Simulation summary

| compound | space group | case | method | remark | result |
|---|---|---|---|---|---|
| amorphous indium gallium zinc oxide with an atomic ratio of In:Ga:Zn = 2:2:1 | - | O atom (of a hydroxyl; neighbours In at 2.16 Å (which has 5 O), In at 2.24 Å (6 O), In at 2.30 Å (6 O); H at 1.020 Å; 1.02 Å from the defect) at interstitial H (charge +1; as a hydroxyl; nearest metals In at 2.3 Å, In at 2.6 Å, In at 2.7 Å, In at 2.7 Å and Ga at 3.0 Å) | LAK ΔSCF on r2SCAN geometries | a learned potential made the glass; includes a lasting rearrangement of the glass; without the cell's charged background, about 0.2 eV higher per unit of positive charge | core-level O 1s binding-energy shift (relative to its element's mean in the defect-free film) 1.38 eV |
| the gas-phase dissociative ionization e⁻ + isoprene → CH3C(CH2)CHCH + H⁺ + 2 e⁻ | - | parent molecule: 2-methyl-1,3-butadiene | r2SCAN-D4//ωB97X-D3(BJ) | - | thermochemical threshold energy at 0 K 18.10 eV |
| aluminum antimonide AlSb | #216 | Sc substituting for Al at an intrinsic stacking fault (ISF) on (111), charge state 0, relative to its bulk site | HSE06 on r2SCAN geometries (VASP) | not checked against measurements | site energy (0.5 Å from the fault's middle towards the cation face, in hexagonal stacking) -0.068 eV; site energy (3.1 Å from the fault's middle towards the anion face, in hexagonal stacking) -0.038 eV |
| surface-bound HCHO on silicon-terminated tetragonal WSi2(112) | - | - | RPBE//rev-vdW-DF2 | the same calculation in rev-vdW-DF2 missed its lab check on binding energies | harmonic free energy of adsorption at 10 Pa (200 °C) 0.07 eV; harmonic free energy of adsorption at 10 Pa (300 °C) 0.33 eV; harmonic free energy of adsorption at 10 Pa (400 °C) 0.59 eV |
| clean W(110) | - | reaction MoO2Cl2 → MoO2Cl* + Cl* at a full inhibitor layer of trimethoxy(propyl)silane (bound by Si(nPr)(OMe)3 → SiC5H13O2* + CH2O* + ½ H2; 2.0 per nm²), in-plane cell area 1.48 nm² | rev-vdW-DF2//r2SCAN+rVV10 | not checked against measurements; the inhibitors move aside, over an unknown barrier | reaction energy (from the separated reactants to the adsorbed products) -1.93 eV |
| aqueous-phase oxidation of the Ge-H bond in the Ge(GeH3)F2-H cluster model of Ge by the HO2⁻ anion | - | microsolvated by 3 additional H2O, c(etchant) = 1 mol/L, oxidation in multiple steps | PBE0-D3(BJ)/SMD//B3LYP-D4 | this method missed its lab check; ωB97M-V's barriers for Ge and SiGe are far above those from measured etch rates | Gibbs energy barrier at 25 °C (largest rise from the reactants or any minimum reached first, even off the path) 103.7 kJ/mol; log10 of the Eyring rate per bond in s⁻¹ (25 °C, 1 mol/L of etchant) -5.4 |
| amorphous indium gallium zinc oxide with an atomic ratio of In:Ga:Zn = 2:1:1 | - | O atom (bonded to 2 Ga and 1 Zn; 3.18 Å from the defect) at an O vacancy holding one H (charge +1; as H on metal; the missing O was bonded to 2 In and 1 Ga; nearest metals In at 2.1 Å, In at 2.1 Å, Ga at 2.8 Å, Zn at 3.7 Å and Ga at 3.9 Å) | LAK on r2SCAN geometries | such values missed their lab check; a learned potential made the glass; includes a lasting rearrangement of the glass | quadrupole coupling C_Q of ¹⁷O 4.11 MHz |
| amorphous indium gallium zinc oxide with an atomic ratio of In:Ga:Zn = 3:2:1 | - | O atom (bonded to 1 In, 1 Ga and 1 Zn; 2.90 Å from the defect) at an O vacancy holding one H (charge +1; as H on metal; the missing O was bonded to 2 In and 2 Ga; nearest metals Ga at 2.1 Å, In at 2.2 Å, In at 2.2 Å, Ga at 2.4 Å and In at 3.5 Å) | r2SCAN | such values missed their lab check; a learned potential made the glass | quadrupole coupling C_Q of ¹⁷O 4.62 MHz; field-gradient asymmetry η 0.66 |